First-principles data

When HfTiS4 [Pmn21] is calculated with PBEsol, the formation energy is -1.33 eV/atom.

When Nb4AlSiN2 [P-6m2] is calculated with HSE06 (remark: doubtful: it includes the strain energy of another functional's geometry), the formation energy is -0.77 eV/atom.

When BaSrO4 [Cmmm] is calculated with PBEsol+D3, the formation energy is -2.16 eV/atom.

We ran PET-MAD-S 1.6 (machine-learned potential) on AlRuTi$_{6}$C$_{4}$ [P$\bar{6}$m2] and found that its formation energy is -0.89 eV/atom.

Measurements on NaBO2 (trigonal, R-3c) find a formation enthalpy of -976 kJ/mol (298 K). When NaBO$_{2}$ [I$\bar{4}$2d] is calculated with SCAN+rVV10, the formation energy is -2.48 eV/atom.

When LaB$_{2}$C$_{2}$ [P4/mbm] is calculated with SCAN, the formation energy is -0.57 eV/atom.

We ran LDA on Sc3HfGa2C2 [P3m1] and found that its formation energy is -0.64 eV/atom.

When YSrBa$_{2}$ [Pmmm] is calculated with TM, the formation energy is 0.21 eV/atom.

We ran HSE06 on NiCu2In [P4/mmm] (remark: doubtful: it includes the strain energy of another functional's geometry) and found that its formation energy is -0.07 eV/atom.

We ran PET-OMat-S (machine-learned potential) on GePb2C2Sn [I-4m2] and found that its formation energy is 0.96 eV/atom.

When PtNiRh$_{4}$La$_{2}$B$_{2}$ [I4/mmm] is calculated with rev-vdW-DF2 (remark: doubtful: it includes the strain energy of another functional's geometry), the formation energy is -0.68 eV/atom.

We ran PBEsol on Ag$_{8}$VNb [Cmmm] and found that its formation energy is 0.14 eV/atom.

We ran PET-MAD-S 1.6 (machine-learned potential) on ScY$_{2}$Ag [P4/mmm] and found that its formation energy is -0.11 eV/atom.

We ran SevenNet-l3i5 (machine-learned potential) on Zr8CN [Fm-3m] and found that its formation energy is -0.51 eV/atom.

We ran LDA on Bi$_{7}$AlGa$_{6}$ [R3m] and found that its formation energy is 0.01 eV/atom.

When Zn$_{2}$ZrLaSb$_{2}$ [P$\bar{3}$m1] is calculated with HSE06, the formation energy is -0.50 eV/atom.

When PtTi$_{3}$N [Pmmm] is calculated with optB86b-vdW (remark: doubtful: it includes the strain energy of another functional's geometry), the formation energy is -1.18 eV/atom.

When Mn3FeAl4 [P4/mmm] is calculated with SevenNet-0 (machine-learned potential), the formation energy is -0.32 eV/atom.

When BaSr3Cu4Sb4 [C2/m] is calculated with HSE06, the formation energy is -0.86 eV/atom.

We ran SevenNet-l3i5 (machine-learned potential) on HgInCl [F-43m] and found that its formation energy is -0.37 eV/atom.

When SnCu$_{2}$Pd$_{2}$ [I4mm] is calculated with HSE06, the formation energy is -0.29 eV/atom.

When AlCuBaSi$_{2}$ [I$\bar{4}$m2] is calculated with MS-B86bl, the formation energy is -0.26 eV/atom.

We ran HSE06 on Hg$_{4}$Mg$_{2}$Se$_{5}$Te [P3m1] and found that its formation energy is -0.64 eV/atom.

We ran PBEsol on Ga3In2As4Sb [Cm] and found that its formation energy is -0.21 eV/atom.